Calculated properties

Task: estimate the r²SCAN molecular dynamics result for the recoil ejection of F from the surface of (001) face of monoclinic HfO2, reconstructed while bare and then modified by replacing O with 2 F at 0.9 per nm² (T = 0 K, cell area A = 1.06 nm², outward recoil ⊥ surface, outermost F bound to 2 substrate Hf atoms) (remark: not checked against measurements; the fragment may still share charge with the slab where its flight was stopped; from the kinematics of one elastic head-on hit from behind, so not a sputtering threshold).
Answer: minimum He ion energy to give the threshold recoil 14.5 eV, minimum Ne ion energy to give the threshold recoil 8.37 eV, minimum Ar ion energy to give the threshold recoil 9.57 eV, minimum Kr ion energy to give the threshold recoil 13.9 eV, minimum Xe ion energy to give the threshold recoil 18.9 eV and minimum electron energy to give the threshold recoil 67.9 keV